DFT results

Calculations on GaBaNaS$_3$ in Pnma with HSE06 yield a formation energy of -1.52 eV per atom.
With r2SCAN+rVV10, we obtain for Bi$_4$Sb$_3$Te in Pm a formation energy of -0.01 eV per atom.